Calculated properties

According to r2SCAN+rVV10//rev-vdW-DF2, an adsorbed layer of OH on Si-terminated Mo3Si(110) (1.35 nm² of surface per periodic cell) (remark: not checked against measurements; lies above a mixture of thinner and denser layers in rev-vdW-DF2) has an integral formation energy per adsorbate at 3.0 nm⁻², H2O(g)/H2(g) references of -0.89 eV and an integral formation energy per adsorbate at 5.9 nm⁻², H2O(g)/H2(g) references of -0.90 eV.
According to optB88-vdW//rev-vdW-DF2, C2H5/RhAl(110), Al/Rh-terminated surface (1.01 nm² of surface per periodic cell) (remark: not checked against measurements; at best metastable in rev-vdW-DF2; a forced packing, past saturation) has an integral formation energy per adsorbate at 11.9 nm⁻², CH4(g)/H2(g) references of 3.11 eV.
At the rev-vdW-DF2 level, CH3C/NiSi(111), Ni/Si-terminated surface (1.16 nm² of surface per periodic cell) (remark: not checked against measurements) shows an integral formation energy per adsorbate at 0.9 nm⁻², CH4(g)/H2(g) references of 1.54 eV, an integral formation energy per adsorbate at 3.5 nm⁻², CH4(g)/H2(g) references of 1.68 eV and an integral formation energy per adsorbate at 5.2 nm⁻², CH4(g)/H2(g) references of 1.71 eV.
At the rev-vdW-DF2 level, F/Co(0001) adlayer system with atomic F (0.85 nm² of surface per periodic cell) (remark: not checked against measurements) shows a mean formation energy per adsorbate at 1.2 per nm², against F2(g) of -3.17 eV, a mean formation energy per adsorbate at 4.7 per nm², against F2(g) of -3.20 eV, a mean formation energy per adsorbate at 7.1 per nm², against F2(g) of -3.18 eV, a mean formation energy per adsorbate at 9.4 per nm², against F2(g) of -3.13 eV, a mean formation energy per adsorbate at 11.8 per nm², against F2(g) of -3.05 eV and a mean formation energy per adsorbate at 14.1 per nm², against F2(g) of -2.96 eV.
According to rev-vdW-DF2, atomic H adlayer on Si-terminated CoSi2(111) (1.12 nm² of surface per periodic cell) (remark: not checked against measurements) has a mean formation energy per adsorbate at 0.9 per nm², against H2(g) of -0.36 eV, a mean formation energy per adsorbate at 2.7 per nm², against H2(g) of -0.39 eV, a mean formation energy per adsorbate at 5.4 per nm², against H2(g) of -0.33 eV, a mean formation energy per adsorbate at 10.8 per nm², against H2(g) of -0.28 eV, a mean formation energy per adsorbate at 13.5 per nm², against H2(g) of -0.28 eV and a mean formation energy per adsorbate at 16.1 per nm², against H2(g) of -0.20 eV.
According to RPBE//rev-vdW-DF2, an adlayer of Cp on Si-terminated C54-TiSi2(111) (1.36 nm² of surface per periodic cell) (remark: not checked against measurements) has an integral formation energy per adsorbate at 1.5 nm⁻², CH4(g)/H2(g) references of 6.88 eV, an integral formation energy per adsorbate at 2.2 nm⁻², CH4(g)/H2(g) references of 6.97 eV, an integral formation energy per adsorbate at 2.9 nm⁻², CH4(g)/H2(g) references of 7.04 eV, an integral formation energy per adsorbate at 3.7 nm⁻², CH4(g)/H2(g) references of 7.12 eV and an integral formation energy per adsorbate at 4.4 nm⁻², CH4(g)/H2(g) references of 7.30 eV.
At the r2SCAN+rVV10//rev-vdW-DF2 level, an adlayer of Cp on Rh(211) (1.78 nm² cell) (remark: not checked against measurements; the slab's lower magnetic state isn't used) shows an integral formation energy per adsorbate at 0.6 nm⁻², CH4(g)/H2(g) references of 3.97 eV, an integral formation energy per adsorbate at 1.1 nm⁻², CH4(g)/H2(g) references of 3.99 eV, an integral formation energy per adsorbate at 1.7 nm⁻², CH4(g)/H2(g) references of 4.06 eV, an integral formation energy per adsorbate at 2.2 nm⁻², CH4(g)/H2(g) references of 4.09 eV, an integral formation energy per adsorbate at 2.8 nm⁻², CH4(g)/H2(g) references of 4.36 eV and an integral formation energy per adsorbate at 3.4 nm⁻², CH4(g)/H2(g) references of 4.52 eV.
According to r2SCAN+rVV10//rev-vdW-DF2, surface-bound CHC on the (111) facet of molybdenum (1.2 nm² of surface per periodic cell) (remark: the surface itself rearranges; at best metastable in rev-vdW-DF2; a forced packing, past saturation) has an integral formation energy per adsorbate at 14.1 nm⁻², CH4(g)/H2(g) references of 3.36 eV.
According to r2SCAN+rVV10//rev-vdW-DF2, Al/Ir(211) adlayer system with atomic Al (1.09 nm² of surface per periodic cell) (remark: not checked against measurements) has a mean energy of formation per adsorbate from Al(s) at 0.9 per nm² of -2.49 eV, a mean energy of formation per adsorbate from Al(s) at 3.7 per nm² of -2.40 eV, a mean energy of formation per adsorbate from Al(s) at 5.5 per nm² of -2.26 eV, a mean energy of formation per adsorbate from Al(s) at 7.3 per nm² of -2.08 eV, a mean energy of formation per adsorbate from Al(s) at 11.0 per nm² of -1.85 eV and a mean energy of formation per adsorbate from Al(s) at 14.6 per nm² of -1.38 eV.
At the r2SCAN+rVV10//rev-vdW-DF2 level, the CH adlayer on the Si-terminated (10-11) surface of hexagonal MoSi2 (1.07 nm² of surface per periodic cell) (remark: not checked against measurements; at best metastable in rev-vdW-DF2; lies above a mixture of thinner and denser layers in rev-vdW-DF2) shows an integral formation energy per adsorbate at 11.2 nm⁻², CH4(g)/H2(g) references of 1.49 eV.
According to rev-vdW-DF2, an adlayer of SiF on Si-terminated NiSi2(111) (1.15 nm² cell) (remark: not checked against measurements) has an E_f/adsorbate (mean) at 0.9 per nm², gas references HF, SiH4 and H2 of -1.03 eV, an E_f/adsorbate (mean) at 5.2 per nm², gas references HF, SiH4 and H2 of -1.51 eV, an E_f/adsorbate (mean) at 7.8 per nm², gas references HF, SiH4 and H2 of -1.31 eV, an E_f/adsorbate (mean) at 10.4 per nm², gas references HF, SiH4 and H2 of -1.23 eV and an E_f/adsorbate (mean) at 12.2 per nm², gas references HF, SiH4 and H2 of -1.06 eV.
At the RPBE//rev-vdW-DF2 level, an adlayer of dmap on Ni(111) (1.32 nm² cell, dmap: 1-dimethylamino-2-propoxide) (remark: not checked against measurements) shows a ⟨ΔE_f⟩ per adsorbate at 0.8 nm⁻² vs. CH4(g), H2O(g), NH3(g), H2(g) of 5.92 eV, a ⟨ΔE_f⟩ per adsorbate at 1.5 nm⁻² vs. CH4(g), H2O(g), NH3(g), H2(g) of 6.12 eV, a ⟨ΔE_f⟩ per adsorbate at 2.3 nm⁻² vs. CH4(g), H2O(g), NH3(g), H2(g) of 6.37 eV, a ⟨ΔE_f⟩ per adsorbate at 3.0 nm⁻² vs. CH4(g), H2O(g), NH3(g), H2(g) of 6.57 eV and a ⟨ΔE_f⟩ per adsorbate at 3.8 nm⁻² vs. CH4(g), H2O(g), NH3(g), H2(g) of 6.75 eV.
At the rev-vdW-DF2 level, layer of I adatoms on the (111) surface of Al3Sc with mixed Al-Sc termination (1.16 nm² of surface per periodic cell) (remark: not checked against measurements) shows a mean formation energy per adsorbate at 0.9 per nm², against I2(g) of -1.94 eV, a mean formation energy per adsorbate at 1.7 per nm², against I2(g) of -1.95 eV, a mean formation energy per adsorbate at 2.6 per nm², against I2(g) of -1.93 eV, a mean formation energy per adsorbate at 3.4 per nm², against I2(g) of -1.91 eV, a mean formation energy per adsorbate at 4.3 per nm², against I2(g) of -1.85 eV and a mean formation energy per adsorbate at 5.2 per nm², against I2(g) of -1.80 eV.
According to RPBE//rev-vdW-DF2, an adlayer of tmm on Ru(0001) (1.02 nm² cell, tmm: trimethylenemethane) (remark: a forced packing, past saturation) has an integral formation energy per adsorbate at 5.9 nm⁻², CH4(g)/H2(g) references of 6.40 eV.
At the r2SCAN+rVV10//rev-vdW-DF2 level, an atomic nitrogen overlayer on ZrSi2(021) (Si termination, c < a < b) (0.92 nm² of surface per periodic cell) (remark: not checked against measurements) shows a mean formation energy per adsorbate at 1.1 per nm², against N2(g) of -1.27 eV and a mean formation energy per adsorbate at 4.4 per nm², against N2(g) of -1.17 eV.
At the r2SCAN+rVV10//rev-vdW-DF2 level, an adlayer of CH on Cu(111) (0.9 nm² cell) (remark: the surface itself rearranges; at best metastable in rev-vdW-DF2) shows an integral formation energy per adsorbate at 8.9 nm⁻², CH4(g)/H2(g) references of 2.55 eV.